First-principles data

Q: What does evGW0@r2SCAN give for a two-dimensional (2D) nanosheet of 3R-InSe (1-layer)?
A: The theoretical minimum direct band gap is 3.366 eV.
When bulk InSe (rhombohedral, R3m) is measured, the smallest direct gap is 1.35 eV.

Task: estimate the r2SCAN meta-GGA result for a neutral H interstitial in LuLaO2 (R-3m) (28-atom cell).
Answer: largest displacement of a host atom 0.095 Å

Task: estimate the HSE06 hybrid DFT result for Sr<sub>4</sub>BiTe<sub>2</sub>Br (#139).
Answer: theoretical band gap E<sub>g</sub> 1.65 eV

Task: estimate the GGA-PBEsol result for Ga<sub>Pb</sub> (site 5 of 5) in Pb<sub>5</sub>Sn<sub>2</sub>Se<sub>2</sub>Te<sub>5</sub> (#8) (sublattice concentration 1/15).
Answer: substitution energy 0.74 eV

Task: estimate the GGA-PBEsol result for Au substituting for Cu in Y2Rh3Cu (R-3m) (12.5% Au).
Answer: D(E) averaged from about 0.4 eV below to about 0.4 eV above E<sub>F</sub> 0.744 states/eV per atom

Q: What does HSE06 hybrid DFT give for N substituting for O (site 1 of 4) in Na2ZnGeO4 (Pc) (1 in 16)?
A: The theoretical largest spacing between adjacent energy levels near the Fermi level is 2.751 eV, the theoretical energy separation between the highest filled and lowest empty states is 2.751 eV, the total spin magnetic moment of the cell is 1 μB and the maximum site-projected spin moment is 0.664 μB.

Task: estimate the HSE06 hybrid DFT result for a neutral Si vacancy (site 4 of 5) in Ta3Si5C8 (Pm) (32-atom cell, from the pure elements) (remark: doubtful: it includes the strain energy of another functional's geometry).
Answer: formation energy E<sub>f</sub> 1.64 eV

Q: What does HSE12s give for a (11-20)-oriented surface of FePt<sub>2</sub>Au (#166) (d<sub>slab</sub> = 8.3 Å) (remark: doubtful: it includes the strain energy of another functional's geometry)?
A: The E<sub>surf</sub> is 1.34 J/m².

Task: estimate the r2SCAN meta-GGA result for neutral V<sub>Al</sub> in Sc<sub>3</sub>In<sub>2</sub>Al (#123) (24-atom supercell, referenced to the pure elements).
Answer: formation energy E<sub>f</sub> 2.23 eV

Task: estimate the DD-r2SCANH result for neutral V<sub>Ge</sub> in SnGeO<sub>4</sub> (#12) (36-atom supercell).
Answer: theoretical largest spacing between adjacent energy levels near the Fermi level 3.769 eV, theoretical energy separation between the highest filled and lowest empty states 3.769 eV, total spin magnetic moment of the cell 4 μB and maximum site-projected spin moment 0.905 μB

Task: estimate the GGA-PBEsol result for Pb<sub>In</sub> (site 1 of 3) in In<sub>3</sub>Ga<sub>3</sub>P<sub>2</sub>Sb<sub>4</sub> (#8) (sublattice concentration 1/9).
Answer: D(E) averaged from about 0.4 eV below to about 0.4 eV above E<sub>F</sub> 0.155 states/eV per atom

Task: estimate the HSE06 hybrid DFT result for Be<sub>2</sub>CdSe<sub>3</sub> (#9).
Answer: lattice parameter a 6.670 Å, b 11.67 Å, lattice parameter c 6.602 Å, ρ<sub>calc</sub> 4.995 g/cm3, mean nearest-neighbour (NN) spacing 2.292 Å and ∠(a, c) of the conventional cell 108.1 °

Q: What does GGA-PBEsol give for a neutral O vacancy (4-fold site) in CaFeGaO4 (Cmcm) (28-atom cell, from the pure elements)?
A: The formation energy E<sub>f</sub> is 4.29 eV.

Q: What does GGA-PBEsol give for a (100)-oriented surface of La<sub>4</sub>Ag<sub>3</sub>Sn (#139) (d<sub>slab</sub> = 8.1 Å)?
A: The E<sub>surf</sub> is 0.84 J/m².

Q: What does r2SCAN meta-GGA give for a (101)-oriented surface of MoCo<sub>3</sub>Al<sub>2</sub> (#123) (d<sub>slab</sub> = 10.5 Å)?
A: The mean nearest-neighbour (NN) spacing is 2.414 Å, the vertical distance between the film's topmost and bottommost nuclei is 9.671 Å and the shortest interatomic distance is 2.364 Å.

Q: What does MACE-MPA-0 (machine-learned potential) give for Hf<sub>6</sub>GaSb<sub>2</sub> (#189)?
A: The compression modulus is 122 GPa.

Q: What does HSE06 hybrid DFT give for Ba<sub>3</sub>Ta<sub>2</sub>CrO<sub>9</sub> (#164)?
A: The magnetic moment per atom is 0.13 μB/atom.

Q: What does r2SCAN+SOC give for Cd substituting for In (4-fold site) in Au2CuIn2Sn (P-4m2) (1 in 8) (remark: doubtful: it includes the strain energy of another functional's geometry)?
A: The substitution energy is 0.33 eV.

Task: estimate the SOGGA result for neutral Pt<sub>Ga</sub> (4-fold site) in La<sub>2</sub>Pt<sub>4</sub>Ga<sub>3</sub>Al (#115) (30-atom supercell, referenced to the pure elements) (remark: doubtful: it includes the strain energy of another functional's geometry).
Answer: formation energy E<sub>f</sub> 0.71 eV

Q: What does HSE06 hybrid DFT give for a (100)-oriented surface of Sn<sub>3</sub>O<sub>4</sub> (#55) (d<sub>slab</sub> = 18.2 Å)?
A: The E<sub>vac</sub> − E<sub>CBM</sub> is 4.02 eV.

Task: estimate the GGA-PBEsol result for the (100) surface of InB4Sb5 (Imm2) (7.5 Å film).
Answer: E<sub>vac</sub> − E<sub>CBM</sub> 4.44 eV

Q: What does r2SCAN meta-GGA give for Rh<sub>Co</sub> in cubic Laves phase TaCo<sub>2</sub> (sublattice concentration 1/16)?
A: The D(E) averaged from about 0.4 eV below to about 0.4 eV above E<sub>F</sub> is 1.018 states/eV per atom, the spin polarization P close to the Fermi level is -0.07 %, the total spin magnetic moment of the cell is 24.59 μB and the maximum site-projected spin moment is 1.594 μB.

Task: estimate the GGA-PBEsol result for a (11-20)-oriented surface of NaFeO<sub>6</sub>I (#149) (d<sub>slab</sub> = 5.0 Å).
Answer: magnetic moment per atom 0.44 μB/atom

Task: estimate the r2SCAN meta-GGA result for the (11-20) surface of Cd4ZnS4Se (R3m) (6.1 Å film).
Answer: E<sub>surf</sub> 0.48 J/m²

Task: estimate the HSE06 hybrid DFT result for Al<sub>Ag</sub> (site 2 of 2) in Ag<sub>3</sub>PSe<sub>4</sub> (#31) (sublattice concentration 1/12).
Answer: theoretical largest spacing between adjacent energy levels near the Fermi level 1.153 eV and theoretical energy separation between the highest filled and lowest empty states 1.153 eV

Q: What does PET-OMat-S (machine-learned potential) give for a two-dimensional (2D) nanosheet of HfZr<sub>2</sub>STe<sub>5</sub> (#8) (1-layer) (remark: doubtful: it includes the strain energy of another functional's geometry)?
A: The ΔE<sub>f</sub> is -0.99 eV atom⁻¹.

Q: What does WC give for a (001)-oriented surface of Nb<sub>2</sub>WMo<sub>6</sub> (#12) (d<sub>slab</sub> = 9.8 Å)?
A: The workfunction is 3.36 eV.

Task: estimate the r2SCAN meta-GGA result for HfZr<sub>3</sub>Pt<sub>4</sub>Al<sub>2</sub>Bi<sub>2</sub> (#5).
Answer: ρ<sub>calc</sub> 11.04 g/cm3, mean nearest-neighbour (NN) spacing 2.673 Å, lattice parameter a 8.985 Å, b 12.68 Å, lattice parameter c 6.350 Å and ∠(a, c) of the conventional cell 134.9 °

Q: What does GGA-PBEsol give for SrCa<sub>2</sub>Zn<sub>3</sub> (#123)?
A: The compression modulus is 34 GPa.

Task: estimate the HISS result for the (010) surface of InAl4P2As3 (Cm) (6.0 Å film) (remark: doubtful: it includes the strain energy of another functional's geometry).
Answer: E<sub>surf</sub> 0.95 J/m²

Task: estimate the DFT-LDA result for HfPd (#63).
Answer: D(E) averaged from about 0.4 eV below to about 0.4 eV above E<sub>F</sub> 0.732 states/eV per atom

Q: What does r2SCAN meta-GGA give for I substituting for Te (site 2 of 2) in Ag2ZnSnSTe3 (Cm) (1 in 12)?
A: The lattice parameter a is 8.486 Å, the b is 8.797 Å, the lattice parameter c is 7.695 Å, the average bond length at the dopant site (4 nearest neighbors) is 2.989 Å and the atomic volume change ΔΩ/Ω<sub>0</sub> is 1.255 %.